Relaxed structures from a DFT study of AlCpCl adsorbed on Al-terminated D023-ZrAl3(110)

They can include metastable forms and reference structures, such as a clean host or a free molecule. Learned potentials proposed many of the starting structures, and made any amorphous part.

A slab (Al67C5ClH5Zr18), relaxed in rev-vdW-DF2 with the first 48 atoms held:
96
Lattice="12.1265 0 0 -0.2084 12.1247 0 0 0 25" pbc="T T F"
Al 6.063 0 6
Al 0.993 1.01 6
Al 8.05 2.021 6
Al 2.979 3.031 6
Al 10.036 4.042 6
Al 4.966 5.052 6
Al -0.104 6.062 6
Al 6.952 7.073 6
Al 1.882 8.083 6
Al 8.938 9.094 6
Al 3.869 10.104 6
Al 10.925 11.114 6
Al 3.529 0.505 7.417
Zr 10.662 1.439 7.417
Zr 5.437 2.602 7.417
Al 0.444 3.537 7.417
Al 7.502 4.546 7.417
Zr 2.508 5.481 7.417
Zr 9.41 6.644 7.417
Al 4.416 7.579 7.417
Al 11.474 8.588 7.417
Zr 6.481 9.523 7.417
Zr 1.256 10.685 7.417
Al 8.389 11.62 7.417
Al 6.063 0 8.834
Al 0.993 1.01 8.834
Al 8.05 2.021 8.834
Al 2.979 3.031 8.834
Al 10.036 4.042 8.834
Al 4.966 5.052 8.834
Al -0.104 6.062 8.834
Al 6.952 7.073 8.834
Al 1.882 8.083 8.834
Al 8.938 9.094 8.834
Al 3.869 10.104 8.834
Al 10.925 11.114 8.834
Zr 3.451 0.581 10.25
Al 10.584 1.516 10.25
Al 5.515 2.525 10.25
Zr 0.522 3.46 10.25
Zr 7.423 4.623 10.25
Al 2.43 5.558 10.25
Al 9.488 6.567 10.25
Zr 4.495 7.502 10.25
Zr 11.396 8.665 10.25
Al 6.403 9.599 10.25
Al 1.334 10.608 10.25
Zr 8.467 11.543 10.25
Al 8.052 2.022 11.585
Al 10.033 4.04 11.587
Al 12.017 6.073 11.572
Al 1.894 8.088 11.594
Al 3.862 10.1 11.592
Al 5.852 12.121 11.589
Al 1.004 1.018 11.7
Al 2.983 3.032 11.686
Al 4.984 5.076 11.721
Al 6.939 7.061 11.726
Al 8.95 9.107 11.725
Al 10.91 11.089 11.726
Zr 5.459 2.6 13.044
Zr 2.489 5.496 13.034
Zr 10.664 1.428 13.052
Zr 9.412 6.628 13.05
Zr 6.47 9.532 13.061
Zr 1.271 10.683 13.107
Al 3.463 0.607 13.358
Al 0.514 3.457 13.402
Al 7.436 4.61 13.413
Al 4.447 7.54 13.419
Al 11.428 8.61 13.354
Al 8.433 11.562 13.388
Al 6.069 0.013 14.247
Al 8.063 2.02 14.241
Al 10.033 4.023 14.237
Al 11.999 6.011 14.212
Al 3.913 10.143 14.239
Al 1.854 7.982 14.33
Al 3.002 3.07 14.458
Al 4.968 5.076 14.543
Al 0.965 1.034 14.595
Al 6.934 7.062 14.551
Al 8.963 9.101 14.552
Al 10.882 11.113 14.558
Al 1.409 10.427 15.815
H 0.688 2.298 16.848
Cl 1.617 8.298 16.752
C 0.893 1.245 17.046
H 3.131 1.156 17.008
C 2.176 0.67 17.204
C 12.048 0.281 17.455
H 10.971 0.432 17.452
C 1.808 11.457 17.661
C 0.379 11.237 17.833
H 2.6 10.842 18.091
H -0.079 10.337 18.239

A slab (Al67C5ClH5Zr18), relaxed in rev-vdW-DF2 with the first 48 atoms held:
96
Lattice="12.1265 0 0 -0.2084 12.1247 0 0 0 25" pbc="T T F"
Al 6.063 0 6
Al 0.993 1.01 6
Al 8.05 2.021 6
Al 2.979 3.031 6
Al 10.036 4.042 6
Al 4.966 5.052 6
Al -0.104 6.062 6
Al 6.952 7.073 6
Al 1.882 8.083 6
Al 8.938 9.094 6
Al 3.869 10.104 6
Al 10.925 11.114 6
Al 3.529 0.505 7.417
Zr 10.662 1.439 7.417
Zr 5.437 2.602 7.417
Al 0.444 3.537 7.417
Al 7.502 4.546 7.417
Zr 2.508 5.481 7.417
Zr 9.41 6.644 7.417
Al 4.416 7.579 7.417
Al 11.474 8.588 7.417
Zr 6.481 9.523 7.417
Zr 1.256 10.685 7.417
Al 8.389 11.62 7.417
Al 6.063 0 8.834
Al 0.993 1.01 8.834
Al 8.05 2.021 8.834
Al 2.979 3.031 8.834
Al 10.036 4.042 8.834
Al 4.966 5.052 8.834
Al -0.104 6.062 8.834
Al 6.952 7.073 8.834
Al 1.882 8.083 8.834
Al 8.938 9.094 8.834
Al 3.869 10.104 8.834
Al 10.925 11.114 8.834
Zr 3.451 0.581 10.25
Al 10.584 1.516 10.25
Al 5.515 2.525 10.25
Zr 0.522 3.46 10.25
Zr 7.423 4.623 10.25
Al 2.43 5.558 10.25
Al 9.488 6.567 10.25
Zr 4.495 7.502 10.25
Zr 11.396 8.665 10.25
Al 6.403 9.599 10.25
Al 1.334 10.608 10.25
Zr 8.467 11.543 10.25
Al 8.043 2.021 11.591
Al 10.038 4.042 11.584
Al -0.102 6.058 11.586
Al 1.894 8.076 11.575
Al 3.869 10.12 11.593
Al 5.846 12.121 11.592
Al 1.013 1.03 11.719
Al 2.966 3.014 11.727
Al 4.978 5.062 11.722
Al 6.927 7.054 11.739
Al 8.943 9.101 11.698
Al 10.927 11.116 11.687
Zr 10.656 1.458 13.044
Zr 1.274 10.668 13.032
Zr 5.447 2.59 13.058
Zr 2.497 5.478 13.051
Zr 9.41 6.64 13.056
Zr 6.458 9.547 13.096
Al 3.489 0.532 13.378
Al 0.511 3.469 13.416
Al 7.443 4.592 13.38
Al 4.455 7.514 13.359
Al 11.417 8.651 13.397
Al 8.494 11.544 13.373
Al 8.06 2.027 14.246
Al 10.036 4.052 14.24
Al 12.017 6.058 14.239
Al 1.856 8.067 14.214
Al 6.093 0.042 14.26
Al 3.817 10.076 14.318
Al 1.02 1.017 14.54
Al 4.981 5.069 14.549
Al 10.97 11.138 14.468
Al 2.974 3.001 14.554
Al 6.964 7.025 14.558
Al 9.001 9.041 14.585
Al 6.521 9.705 15.802
H 2.519 11.032 16.518
C 3.539 10.811 16.829
Cl 8.617 9.542 16.917
H 4.639 0.732 17.015
H 3.523 8.585 17.037
C 4.053 9.534 17.115
C 4.539 11.78 17.132
C 5.399 9.686 17.587
C 5.671 11.114 17.611
H 6.583 11.576 17.985
H 5.936 8.938 18.173

A slab (Al67C5ClH5Zr18), relaxed in rev-vdW-DF2 with the first 48 atoms held:
96
Lattice="12.1265 0 0 -0.2084 12.1247 0 0 0 25" pbc="T T F"
Al 6.063 0 6
Al 0.993 1.01 6
Al 8.05 2.021 6
Al 2.979 3.031 6
Al 10.036 4.042 6
Al 4.966 5.052 6
Al -0.104 6.062 6
Al 6.952 7.073 6
Al 1.882 8.083 6
Al 8.938 9.094 6
Al 3.869 10.104 6
Al 10.925 11.114 6
Al 3.529 0.505 7.417
Zr 10.662 1.439 7.417
Zr 5.437 2.602 7.417
Al 0.444 3.537 7.417
Al 7.502 4.546 7.417
Zr 2.508 5.481 7.417
Zr 9.41 6.644 7.417
Al 4.416 7.579 7.417
Al 11.474 8.588 7.417
Zr 6.481 9.523 7.417
Zr 1.256 10.685 7.417
Al 8.389 11.62 7.417
Al 6.063 0 8.834
Al 0.993 1.01 8.834
Al 8.05 2.021 8.834
Al 2.979 3.031 8.834
Al 10.036 4.042 8.834
Al 4.966 5.052 8.834
Al -0.104 6.062 8.834
Al 6.952 7.073 8.834
Al 1.882 8.083 8.834
Al 8.938 9.094 8.834
Al 3.869 10.104 8.834
Al 10.925 11.114 8.834
Zr 3.451 0.581 10.25
Al 10.584 1.516 10.25
Al 5.515 2.525 10.25
Zr 0.522 3.46 10.25
Zr 7.423 4.623 10.25
Al 2.43 5.558 10.25
Al 9.488 6.567 10.25
Zr 4.495 7.502 10.25
Zr 11.396 8.665 10.25
Al 6.403 9.599 10.25
Al 1.334 10.608 10.25
Zr 8.467 11.543 10.25
Al 6.054 0.002 11.609
Al 8.048 2.017 11.576
Al 10.037 4.043 11.583
Al -0.104 6.06 11.584
Al 1.884 8.082 11.582
Al 3.875 10.104 11.578
Al 1.008 1.021 11.722
Al 2.971 3.011 11.723
Al 4.978 5.059 11.724
Al 6.947 7.061 11.716
Al 8.96 9.122 11.743
Al 10.917 11.104 11.719
Zr 10.654 1.459 13.043
Zr 2.495 5.473 13.033
Zr 9.427 6.651 13.049
Zr 6.461 9.537 13.048
Zr 5.445 2.597 13.053
Zr 1.273 10.668 13.059
Al 4.516 7.451 13.335
Al 8.433 11.595 13.342
Al 3.508 0.535 13.423
Al 0.506 3.468 13.413
Al 7.396 4.646 13.375
Al 11.433 8.651 13.397
Al 8.06 2.071 14.221
Al 10.034 4.057 14.235
Al -0.099 6.06 14.23
Al 1.904 8.052 14.238
Al 3.845 10.058 14.216
Al 6.102 0.066 14.359
Al 1.01 1.012 14.533
Al 2.965 2.995 14.534
Al 10.897 11.112 14.536
Al 8.981 9.132 14.568
Al 4.887 5.012 14.706
Al 7.099 7.085 14.665
Al 6.293 9.621 15.821
C 5.327 5.868 16.578
C 6.528 6.835 16.611
Cl 6.106 11.738 16.773
C 4.192 6.684 17.046
H 3.168 6.309 17.111
H 7.409 6.426 17.129
H 5.474 4.935 17.158
C 6.027 8.162 17.217
C 4.57 7.943 17.396
H 3.89 8.703 17.791
H 6.544 8.485 18.139

A slab (Al67C5ClH5Zr18), relaxed in rev-vdW-DF2 with the first 48 atoms held:
96
Lattice="12.1265 0 0 -0.2084 12.1247 0 0 0 25" pbc="T T F"
Al 6.063 0 6
Al 0.993 1.01 6
Al 8.05 2.021 6
Al 2.979 3.031 6
Al 10.036 4.042 6
Al 4.966 5.052 6
Al -0.104 6.062 6
Al 6.952 7.073 6
Al 1.882 8.083 6
Al 8.938 9.094 6
Al 3.869 10.104 6
Al 10.925 11.114 6
Al 3.529 0.505 7.417
Zr 10.662 1.439 7.417
Zr 5.437 2.602 7.417
Al 0.444 3.537 7.417
Al 7.502 4.546 7.417
Zr 2.508 5.481 7.417
Zr 9.41 6.644 7.417
Al 4.416 7.579 7.417
Al 11.474 8.588 7.417
Zr 6.481 9.523 7.417
Zr 1.256 10.685 7.417
Al 8.389 11.62 7.417
Al 6.063 0 8.834
Al 0.993 1.01 8.834
Al 8.05 2.021 8.834
Al 2.979 3.031 8.834
Al 10.036 4.042 8.834
Al 4.966 5.052 8.834
Al -0.104 6.062 8.834
Al 6.952 7.073 8.834
Al 1.882 8.083 8.834
Al 8.938 9.094 8.834
Al 3.869 10.104 8.834
Al 10.925 11.114 8.834
Zr 3.451 0.581 10.25
Al 10.584 1.516 10.25
Al 5.515 2.525 10.25
Zr 0.522 3.46 10.25
Zr 7.423 4.623 10.25
Al 2.43 5.558 10.25
Al 9.488 6.567 10.25
Zr 4.495 7.502 10.25
Zr 11.396 8.665 10.25
Al 6.403 9.599 10.25
Al 1.334 10.608 10.25
Zr 8.467 11.543 10.25
Al 6.066 0.003 11.589
Al 8.057 2.025 11.595
Al 10.024 4.037 11.594
Al -0.098 6.052 11.572
Al 1.886 8.084 11.586
Al 3.867 10.103 11.585
Al 1.009 1.036 11.724
Al 2.969 3.018 11.725
Al 4.98 5.064 11.726
Al 6.935 7.049 11.721
Al 8.937 9.094 11.688
Al 10.915 11.106 11.699
Zr 2.508 5.497 13.05
Zr 9.43 6.629 13.034
Zr 6.461 9.524 13.044
Zr 1.257 10.696 13.048
Zr 10.65 1.441 13.106
Zr 5.45 2.592 13.062
Al 3.486 0.562 13.393
Al 0.492 3.516 13.352
Al 7.473 4.584 13.42
Al 4.483 7.514 13.413
Al 11.407 8.666 13.4
Al 8.456 11.518 13.361
Al 8.009 1.982 14.245
Al -0.08 6.114 14.212
Al 1.887 8.102 14.236
Al 3.856 10.104 14.241
Al 5.851 12.111 14.248
Al 10.066 4.144 14.329
Al 6.952 7.049 14.543
Al 8.922 9.058 14.465
Al 1.035 1.013 14.558
Al 2.957 3.025 14.55
Al 4.985 5.063 14.551
Al 10.954 11.087 14.589
Al 10.521 1.701 15.81
Cl 10.313 3.823 16.753
H 11.39 9.832 16.838
C 11.178 10.881 17.048
H 8.941 10.943 17.059
C 9.895 11.443 17.222
H 1.1 11.716 17.406
C 0.021 11.859 17.427
C 10.258 0.668 17.663
C 11.688 0.898 17.81
H 9.473 1.261 18.134
H 0.019 1.809 18.19

A slab (Al67C5ClH5Zr18), relaxed in rev-vdW-DF2 with the first 48 atoms held:
96
Lattice="12.1265 0 0 -0.2084 12.1247 0 0 0 25" pbc="T T F"
Al 6.063 0 6
Al 0.993 1.01 6
Al 8.05 2.021 6
Al 2.979 3.031 6
Al 10.036 4.042 6
Al 4.966 5.052 6
Al -0.104 6.062 6
Al 6.952 7.073 6
Al 1.882 8.083 6
Al 8.938 9.094 6
Al 3.869 10.104 6
Al 10.925 11.114 6
Al 3.529 0.505 7.417
Zr 10.662 1.439 7.417
Zr 5.437 2.602 7.417
Al 0.444 3.537 7.417
Al 7.502 4.546 7.417
Zr 2.508 5.481 7.417
Zr 9.41 6.644 7.417
Al 4.416 7.579 7.417
Al 11.474 8.588 7.417
Zr 6.481 9.523 7.417
Zr 1.256 10.685 7.417
Al 8.389 11.62 7.417
Al 6.063 0 8.834
Al 0.993 1.01 8.834
Al 8.05 2.021 8.834
Al 2.979 3.031 8.834
Al 10.036 4.042 8.834
Al 4.966 5.052 8.834
Al -0.104 6.062 8.834
Al 6.952 7.073 8.834
Al 1.882 8.083 8.834
Al 8.938 9.094 8.834
Al 3.869 10.104 8.834
Al 10.925 11.114 8.834
Zr 3.451 0.581 10.25
Al 10.584 1.516 10.25
Al 5.515 2.525 10.25
Zr 0.522 3.46 10.25
Zr 7.423 4.623 10.25
Al 2.43 5.558 10.25
Al 9.488 6.567 10.25
Zr 4.495 7.502 10.25
Zr 11.396 8.665 10.25
Al 6.403 9.599 10.25
Al 1.334 10.608 10.25
Zr 8.467 11.543 10.25
Al 8.049 2.019 11.584
Al 10.035 4.048 11.591
Al -0.101 6.071 11.592
Al 1.866 8.082 11.593
Al 3.875 10.093 11.575
Al 5.859 12.123 11.586
Al 0.992 1.008 11.687
Al 2.972 3.026 11.698
Al 4.984 5.077 11.739
Al 6.942 7.06 11.722
Al 8.955 9.108 11.727
Al 10.906 11.094 11.718
Zr 10.643 1.445 13.044
Zr 1.273 10.668 13.031
Zr 5.44 2.602 13.056
Zr 2.483 5.503 13.095
Zr 9.422 6.634 13.058
Zr 6.483 9.534 13.051
Al 3.464 0.56 13.396
Al 0.521 3.434 13.375
Al 7.455 4.604 13.38
Al 4.482 7.541 13.36
Al 11.446 8.627 13.376
Al 8.458 11.554 13.416
Al 6.067 0.006 14.239
Al 8.039 2.021 14.24
Al 10.029 4.031 14.246
Al 3.883 10.13 14.215
Al 11.98 6.032 14.262
Al 1.908 8.135 14.317
Al 0.971 0.965 14.468
Al 6.936 7.058 14.549
Al 10.918 11.088 14.539
Al 3.033 2.969 14.586
Al 5.014 5.041 14.558
Al 8.969 9.099 14.554
Al 2.329 5.438 15.8
H 0.877 9.405 16.515
C 1.128 8.393 16.828
Cl 2.537 3.347 16.92
H 11.235 7.442 17.014
H 3.352 8.474 17.035
C 0.189 7.364 17.129
C 2.42 7.916 17.111
C 0.888 6.251 17.606
C 2.307 6.563 17.58
H 0.452 5.325 17.978
H 3.07 6.05 18.17
